Calculated properties

ScYAl2N4 [#160]; PBEsol; density: 4.824 g/cm³; mean distance to the nearest neighbour: 2.162 Å; lattice constant a: 3.099 Å; lattice constant c: 30.28 Å; mean distance from the Y site to its 6 nearest neighbours: 2.321 Å